{"formula": "Ni5Be4Si2", "sg": "Immm", "case": "(011) surface, no spin", "xc": "DFT-r2SCAN", "work function [eV]": 4.6}
{"formula": "aluminum orthophosphate", "sg": "P-421c", "observed": "AlPO4 (berlinite, P3121): density = 2.56 g/cm³", "xc": "DFT-r2SCAN", "density [g/cm³]": 1.66, "energy above competing phases [meV/atom]": 34, "cohesive energy [eV/atom]": 5.88}